First-principles data

crystal & space group & theory & band gap E$_{g}$ including spin-orbit coupling (r2SCAN) [eV] \\
\hline
Sr2ZnO3 & C2/c & r2SCAN with spin–orbit coupling & 3.14 \\